Calculated properties

When the reaction Zr* + 4 F* + 4 HCOOH(g) → Zr vacancy + Zr(HCOO)4(g) + 4 HF(g) at a top Zr atom (originally bonded to already come out onto the surface, 6.4 Å from its site, and has 6 F) on F-terminated m-ZrO<sub>2</sub>(-111) (18.0 F nm⁻²) (in a rebuilt form of the surface, 1.33 nm² cell) is calculated with HSE06-D3(BJ)//r²SCAN+rVV10 (remark: r2SCAN+rVV10 missed its lab check on which materials etch; the surface has many rebuilt forms, and lower ones may exist; the surface is metastable, as it has a lower form), the overall energy of reaction per atom etched is 3.35 eV.

When the reaction Al* + 3 F* + HNMe2(g) → AlF2(NMe2)(g) + HF(g) at the added Al atom (originally bonded to 5 F) on α-AlF<sub>3</sub> (01-12) surface with one additional AlF<sub>3</sub> unit on it (1.92 nm² cell) is calculated with ωB97M-V//r²SCAN+rVV10 (remark: r2SCAN+rVV10 missed its lab check on which materials etch), the overall energy of reaction per atom etched is 4.18 eV.

When the reaction Hf* + 4 F* + 2 Sn(acac)2(g) → Hf vacancy + HfF2(acac)2(g) + 2 SnF(acac)(g) at a top Hf atom (originally bonded to 5 F and 1 O) on a-HfO<sub>2</sub> with 6.7 F/nm² (1.19 nm² cell) is calculated with r²SCAN+rVV10 (remark: this method missed its lab check on which materials etch; one patch of a glass that a learned potential made; the surface is metastable, as it has a lower form), the overall energy of reaction per atom etched is 3.28 eV.

We ran r²SCAN+rVV10 on the reaction La* + 3 F* + N2H4(g) → La vacancy + LaF3(N2H4)(g) at a top La atom (originally bonded to 9 F) on LaF<sub>3</sub> (0001) surface (1.33 nm² cell) (remark: not checked against measurements) and found that its overall energy of reaction per atom etched is 5.21 eV.

When the reaction Ni* + 2 Cl* + 2 PMe3(g) → Ni vacancy + NiCl2(PMe3)2(g) at a top Ni atom (originally bonded to 5 Cl) on NiCl<sub>2</sub> (10-14) surface (1.44 nm² cell) is calculated with HSE06-D3(BJ)//r²SCAN+rVV10 (remark: not checked against measurements; another spin state is close in energy), the overall energy of reaction per atom etched is 0.28 eV.

We ran HSE06-D3(BJ)//r²SCAN+rVV10 on the reaction Zn* + 2 F* + 2 HI(g) → Zn vacancy + ZnI2(g) + 2 HF(g) at a top Zn atom (originally bonded to 4 F and 1 O) on fluorinated wurtzite ZnO(10-10), with 11.9 F per nm² (1.34 nm² cell) (remark: r2SCAN+rVV10 missed its lab check on which materials etch; the surface is metastable, as it has a lower form) and found that its overall energy of reaction per atom etched is 0.54 eV.

We ran rev-vdW-DF2//r²SCAN+rVV10 on the reaction Ga* + 3 F* + 3 SiCl4(g) → Ga vacancy + GaCl3(g) + 3 SiFCl3(g) at a top Ga atom (originally bonded to 5 F) on 5-fold site on the GaF<sub>3</sub>(01-12) surface (2.01 nm² cell) (remark: r2SCAN+rVV10 missed its lab check on which materials etch) and found that its overall energy of reaction per atom etched is 1.18 eV.

When the etch reaction MnCl2(s) + TMEDA(g) → MnCl2(TMEDA)(g) (TMEDA = tetramethylethylenediamine) of bulk MnCl<sub>2</sub> crystal in R-3m is calculated with rev-vdW-DF2//r²SCAN+rVV10 (remark: only r2SCAN+rVV10 has a lab check's verdict), the overall energy of reaction per atom etched is 0.04 eV.

We ran HSE06-D3(BJ)//r²SCAN+rVV10 on the etch reaction CoCl2(s) + 2 CO(g) → CoCl2(CO)2(g) of bulk CoCl<sub>2</sub> crystal in R-3m (remark: only r2SCAN+rVV10 has a lab check's verdict; another spin state is close in energy) and found that its overall energy of reaction per atom etched is 1.16 eV.

When the reaction Y* + 3 F* + 3 Al(CH3)3(g) → Y vacancy + Y(CH3)3(g) + 3 AlF(CH3)2(g) at a top Y atom (originally bonded to 3 O and 3 F) on fluorinated bixbyite Y<sub>2</sub>O<sub>3</sub>(111), F areal density 3.1 × 10¹⁴ cm⁻² (1.94 nm² cell) is calculated with r²SCAN+rVV10 (remark: this method missed its lab check on which materials etch), the overall energy of reaction per atom etched is 10.53 eV.

When the reaction Ti* + 4 Hacac(g) → Ti vacancy holding 4 H + Ti(acac)4(g) at a top Ti atom (originally bonded to 5 O) on clean rutile TiO<sub>2</sub>(110) surface (1.15 nm² cell) is calculated with ωB97M-V//r²SCAN+rVV10 (remark: r2SCAN+rVV10 missed its lab check on which materials etch; sensitive to the slab's thickness), the overall energy of reaction per atom etched is -1.15 eV.

When the reaction Al* + 3 F* + 2 C2H6(g) → Al vacancy + AlF(C2H5)2(g) + 2 HF(g) at a top Al atom (originally bonded to 4 F and 2 O) on amorphous AlOF (in a rebuilt form of the surface, 1.39 nm² cell) is calculated with r²SCAN+rVV10 (remark: this method missed its lab check on which materials etch; one site of one small amorphous model), the overall energy of reaction per atom etched is 9.59 eV.

We ran rev-vdW-DF2//r²SCAN+rVV10 on the reaction Sn* + 4 F* + 3 Hacac(g) → Sn vacancy + SnF(acac)3(g) + 3 HF(g) at a top Sn atom (originally bonded to 5 O and 1 F) on fluorinated rutile SnO<sub>2</sub>(110) surface with F coverage of 9.3 nm⁻² (1.29 nm² cell) (remark: r2SCAN+rVV10 missed its lab check on which materials etch; sensitive to the slab's thickness) and found that its overall energy of reaction per atom etched is 4.66 eV.

We ran RPBE//r²SCAN+rVV10 on the reaction Hf* + 4 F* + HCl(g) → Hf vacancy + HfF3Cl(g) + HF(g) at a top Hf atom (originally bonded to 6 F) on HfF<sub>4</sub> (100) surface (1.52 nm² cell) (remark: r2SCAN+rVV10 missed its lab check on which materials etch) and found that its overall energy of reaction per atom etched is 1.01 eV.

When the reaction Hf* + 4 F* + 2 pyridine(g) → Hf vacancy + HfF4(py)2(g) (py = pyridine) at a top Hf atom (originally bonded to 6 F) on HfF<sub>4</sub> (100) surface (1.52 nm² cell) is calculated with ωB97M-V//r²SCAN+rVV10 (remark: not checked against measurements), the overall energy of reaction per atom etched is 1.40 eV.

We ran ωB97M-V//r²SCAN+rVV10 on the reaction Al* + 3 F* + PMe3(g) → Al vacancy + AlF3(PMe3)(g) at a top Al atom (originally bonded to 3 O and 3 F) on fluorinated α-Al2O3(0001), with 15.3 F per nm² (1.37 nm² cell) (remark: not checked against measurements) and found that its overall energy of reaction per atom etched is 3.14 eV.

We ran HSE06-D3(BJ)//r²SCAN+rVV10 on the reaction Li* + F* + HI(g) → Li vacancy + LiI(g) + HF(g) at a top Li atom (originally bonded to 5 F) on LiF (100) surface (1.18 nm² cell) (remark: r2SCAN+rVV10 missed its lab check on which materials etch) and found that its overall energy of reaction per atom etched is 3.64 eV.

When the reaction Zr* + 4 F* + TMEDA(g) → Zr vacancy + ZrF4(TMEDA)(g) (TMEDA = tetramethylethylenediamine) at a top Zr atom (originally bonded to already come out onto the surface, 6.4 Å from its site, and has 6 F) on F-terminated m-ZrO<sub>2</sub>(-111) (18.0 F nm⁻²) (in a rebuilt form of the surface, 1.33 nm² cell) is calculated with rev-vdW-DF2//r²SCAN+rVV10 (remark: not checked against measurements; the surface has many rebuilt forms, and lower ones may exist; the surface is metastable, as it has a lower form), the overall energy of reaction per atom etched is 0.25 eV.

We ran HSE06-D3(BJ)//r²SCAN+rVV10 on the reaction Zn* + 2 F* + 2 C2H6(g) → Zn vacancy + Zn(C2H5)2(g) + 2 HF(g) at a top Zn atom (originally bonded to 5 F) on ZnF<sub>2</sub> (110) surface (1.65 nm² cell) (remark: r2SCAN+rVV10 missed its lab check on which materials etch) and found that its overall energy of reaction per atom etched is 5.46 eV.

When the reaction Zr* + 4 F* + Zn(C2H5)2(g) → Zr vacancy + ZrF3(C2H5)(g) + ZnF(C2H5)(g) at a top Zr atom (originally bonded to 6 F) on β-ZrF4(100) (1.54 nm² cell) is calculated with ωB97M-V//r²SCAN+rVV10 (remark: r2SCAN+rVV10 missed its lab check on which materials etch), the overall energy of reaction per atom etched is 4.64 eV.

We ran rev-vdW-DF2//r²SCAN+rVV10 on the etch reaction CoO(s) + 2 Hhfac(g) → Co(hfac)2(g) + H2O(g) of bulk CoO crystal in Fm-3m (remark: only r2SCAN+rVV10 has a lab check's verdict; another spin state is close in energy) and found that its overall energy of reaction per atom etched is -0.16 eV.

We ran rev-vdW-DF2//r²SCAN+rVV10 on the etch reaction Cu(s) + 2 H(Me2amd)(g) → Cu(Me2amd)2(g) + H2(g) (Me2amd = N,N'-dimethylacetamidinate) of Cu(s) in Fm-3m (remark: only r2SCAN+rVV10 has a lab check's verdict) and found that its overall energy of reaction per atom etched is 2.14 eV.

When the reaction In* + 3 F* + HBr(g) → In vacancy + InF2Br(g) + HF(g) at a top In atom (originally bonded to 6 F) on InF<sub>3</sub> (01-12) surface (1.17 nm² cell) is calculated with r²SCAN+rVV10 (remark: this method missed its lab check on which materials etch), the overall energy of reaction per atom etched is 4.19 eV.

We ran RPBE//r²SCAN+rVV10 on the reaction Ir* + 2 HCl(g) + 3 CO(g) → IrCl2(CO)3(g) + H2(g) at the added Ir atom (originally bonded to 3 Ir) on Ir(111) with an adatom (1.59 nm² cell) (remark: not checked against measurements; its electronic state is in doubt) and found that its overall energy of reaction per atom etched is -3.02 eV.